First-principles data

crystal; symmetry; case; theory; remark; result; experiment
As2Te3; P-1; phosphorus on the arsenic site (PAs) (3-fold site), 1 out of 20; r2SCAN+D3(BJ); -; "calculated largest Eg near the Fermi energy 0.588 eV; calculated energy separation between the highest filled and lowest empty states 0.588 eV"; undoped As2Te3 (C2/m): band gap = 1.0 eV (298 K)
Sr4Mg3 intermetallic; -; (110) film, thickness ≈ 9 Å, Zn substituted for the outermost Mg; DFT (PBEsol); -; WF 2.59 eV; -
Sc2Pd2Sn; P4/mbm; (100) surface, 11.2 Å film; DFT (PBEsol); -; WF 3.43 eV; -
Y2H2BrI3; P3m1; neutral vacant iodine site (VI) (site 1 of 3), 32-atom host supercell, chemical potentials taken from the elemental phases; PET-OMat-S (machine-learned potential); doubtful: it includes the strain energy of another functional's geometry; E_form 2.71 eV; -
ordered TaW0.5Mo0.5N2; P2/m; neutral vacant molybdenum site (VMo), 32 atoms per supercell; BEEF-vdW; -; D(E) averaged from about 0.4 eV below to about 0.4 eV above EF 0.337 states/eV per atom; -
Pt2S3; R-3m; neutral S vacancy (site 2 of 3), 30-atom cell, S-rich; HSE06+D3(BJ); doubtful: it includes the strain energy of another functional's geometry; E_form 2.72 eV; -
copper cobalt telluride CuCo2Te4; I4_1/amd; phosphorus on the tellurium site (PTe), 1 out of 16; r2SCAN+SOC; doubtful: it includes the strain energy of another functional's geometry; substitution energy E_sub 0.52 eV; -
Al3BN2P2; P3m1; neutral P vacancy (3-fold site), 32-atom cell; DFT (LDA); -; D(E) averaged from about 0.4 eV below to about 0.4 eV above EF 0.123 states/eV per atom; -
4H-SnS2; -; silver on the tin site (AgSn), 1 out of 8; PBEsol+D3; doubtful: it includes the strain energy of another functional's geometry; substitution energy E_sub 2.69 eV; -
MnGaAl2 intermetallic; I4/mmm; (100) surface, t_film = 7.5 Å; DFT (PBEsol); -; WF 4.57 eV; -
zirconium titanium chromium nitride Zr2Ti2CrN5; I4mm; neutral vacant zirconium site (VZr) (site 2 of 2), 50 atoms per supercell; r2SCAN+rVV10; not the ground state; "D(E) averaged from about 0.4 eV below to about 0.4 eV above EF 0.303 states/eV per atom; near-EF spin polarization 3.09 %; maximum local spin moment 2.613 μ_B"; -
BaGaSnSb3; P21/m; neutral Sb vacancy (next to 2 Ba, 3 Ga and 1 Sn), 24-atom cell, from the pure elements; r2SCAN+SOC; doubtful: it includes the strain energy of another functional's geometry; E_form 1.65 eV; -
In2Ga2N3As; R3m; -; DFT (PBEsol); -; D(E) averaged from about 0.2 eV below to about 0.2 eV above EF 0.094 states/eV per atom; -
titanium germanide Ti3Ge; Cmcm; -; WC; -; D(E) averaged from about 0.2 eV below to about 0.2 eV above EF 0.941 states/eV per atom; -
FeOBr; P2/c; neutral Fe vacancy, 24-atom cell, from the pure elements; SOGGA; doubtful: it includes the strain energy of another functional's geometry; E_form 2.72 eV; -
CaLa2Ni2 intermetallic; Cmmm; (100) surface, t_film = 6.2 Å; DFT (r2SCAN); -; D(E) averaged from about 0.2 eV below to about 0.2 eV above EF 0.970 states/eV per atom; -
Co2Pt2PdNi intermetallic; P4mm; -; PET-OMat-S (machine-learned potential); -; bulk modulus 167 GPa; -
Ti5Co6Cu intermetallic; Immm; (001) surface, t_film = 18.1 Å; BEEF-vdW; -; WF 4.54 eV; -
ordered Hf0.5Zr0.5O2; I4_1md; tantalum on the hafnium site (TaHf), 1 out of 4; r2SCAN+D3(BJ)-ATM; -; substitution energy E_sub 3.55 eV; -
indium telluride In2Te; -; (100) film, thickness ≈ 9 Å, Au substituted for the outermost In; DFT (PBEsol); -; D(E) averaged from about 0.2 eV below to about 0.2 eV above EF 0.548 states/eV per atom; -
In7Sn3 intermetallic; P6_3mc; lead on the indium site (PbIn) (6-fold site), 1 out of 28; hybrid DFT (HSE06); -; substitution energy E_sub -0.05 eV; -
MgMnSn4 intermetallic; Fmmm; -; DFT (r2SCAN); -; "D(E) averaged from about 0.4 eV below to about 0.4 eV above EF 0.471 states/eV per atom; maximum local spin moment 3.683 μ_B"; -
V4O2HF7; P1; -; HISS; doubtful; harmonic mean of the directional hole effective masses 5.335 m₀; -
Cs2Sb; Pnma; neutral Cs vacancy (11-fold site), 48-atom cell; TM; doubtful: the result may have an error that comes from the set-up or the analysis; maximum local spin moment 0.042 μ_B; -